Sc2TiBiO6 (R3, rhombohedral); PBE; net magnetization: 0.10 μ_B/atom
SnSi5C6 (P3m1, trigonal); TPSS; theoretical band gap: 0.62 eV
Li2S (Fm-3m), on the lattice of Li2Se; HSE06@PBE; theoretical band gap: 4.36 eV
CdZnS2 (P-4m2), +2% uniaxial strain along [110]; Stillinger-Weber (force field); volume: 22.3 A^3/atom